Task: estimate the DFT-PBEsol result for Pt2MgSi2 in C2/m.
Answer: longitudinal wave speed cL in a polycrystal 4.837 km/s, shear sound speed (polycrystalline) 2.452 km/s and ΘD (elastic) 322.4 K

Q: What does PET-OMat-S (machine-learned potential) give for SnFeMnNb in F-43m?
A: The longitudinal wave speed cL in a polycrystal is 5.941 km/s, the shear sound speed (polycrystalline) is 3.219 km/s and the ΘD (elastic) is 437.9 K.

Task: estimate the SevenNet-l3i5 (machine-learned potential) result for AuRhNb6 in Pm-3.
Answer: longitudinal wave speed cL in a polycrystal 5.075 km/s, shear sound speed (polycrystalline) 2.107 km/s and ΘD (elastic) 272.2 K

Task: estimate the DFT (r2SCAN) result for Sr4H3F5 in P-43m.
Answer: longitudinal wave speed cL in a polycrystal 5.217 km/s, shear sound speed (polycrystalline) 2.948 km/s and ΘD (elastic) 384.6 K

Task: estimate the DFT-PBEsol result for Sc6BCSn2 in Fm-3m.
Answer: longitudinal wave speed cL in a polycrystal 6.641 km/s, shear sound speed (polycrystalline) 4.154 km/s and ΘD (elastic) 512.8 K

Q: What does DFT-PBEsol give for Hf2MoCN2 in Imm2?
A: The longitudinal wave speed cL in a polycrystal is 6.258 km/s, the shear sound speed (polycrystalline) is 3.522 km/s and the ΘD (elastic) is 521.9 K.

Measurements on HgTe (F-43m) find a longitudinal speed of sound of 2.76 km/s (298 K) and a Debye temperature of 143 K (cubic).
Q: What does DFT-PBEsol give for mercury telluride in F-43m?
A: The longitudinal wave speed cL in a polycrystal is 2.785 km/s, the shear sound speed (polycrystalline) is 1.327 km/s and the ΘD (elastic) is 136.1 K.

Q: What does PET-OMat-S (machine-learned potential) give for PtIrBa2O6 in Fm-3m (remark: not the ground state)?
A: The longitudinal wave speed cL in a polycrystal is 4.224 km/s, the shear sound speed (polycrystalline) is 1.473 km/s and the ΘD (elastic) is 206.9 K.

Q: What does DFT-PBEsol give for Ga2InAuBa in Imm2?
A: The longitudinal wave speed cL in a polycrystal is 3.425 km/s, the shear sound speed (polycrystalline) is 1.826 km/s and the ΘD (elastic) is 211.6 K.

Task: estimate the PET-MAD-S 1.6 (machine-learned potential) result for La3CSb in Pm-3m.
Answer: longitudinal wave speed cL in a polycrystal 4.132 km/s, shear sound speed (polycrystalline) 2.381 km/s and ΘD (elastic) 260.5 K

Q: What does PET-OMat-S (machine-learned potential) give for LiTaRuGe in F-43m?
A: The longitudinal wave speed cL in a polycrystal is 5.202 km/s, the shear sound speed (polycrystalline) is 2.833 km/s and the ΘD (elastic) is 387.5 K.

Task: estimate the DFT-PBEsol result for Sn2Al2Se3S in Fmm2.
Answer: longitudinal wave speed cL in a polycrystal 3.663 km/s, shear sound speed (polycrystalline) 1.931 km/s and ΘD (elastic) 220.4 K

Task: estimate the DFT-PBEsol result for WNbSi in Fmmm.
Answer: longitudinal wave speed cL in a polycrystal 6.007 km/s, shear sound speed (polycrystalline) 3.257 km/s and ΘD (elastic) 438.1 K

Q: What does HSE12s give for CrMoRu in Imma?
A: The longitudinal wave speed cL in a polycrystal is 6.616 km/s, the shear sound speed (polycrystalline) is 3.432 km/s and the ΘD (elastic) is 480.8 K.

Q: What does DFT-PBEsol give for W2MoNb2Al in C2/m?
A: The longitudinal wave speed cL in a polycrystal is 5.239 km/s, the shear sound speed (polycrystalline) is 2.482 km/s and the ΘD (elastic) is 329.8 K.

Q: What does DFT-PBEsol give for InAl4Sb4As in Cm?
A: The longitudinal wave speed cL in a polycrystal is 4.504 km/s, the shear sound speed (polycrystalline) is 2.508 km/s and the ΘD (elastic) is 271.5 K.